Simulation summary

In3Ru (P4_2/mnm) / PBEsol / mean atomic volume: 22.1 Å³ per atom
PrNiGe3 (Cmmm) / PBE (remark: 4f levels left out) / calculated band gap on the k-point mesh, which may exceed the true gap (0 if below 0.1 eV): 0.00 eV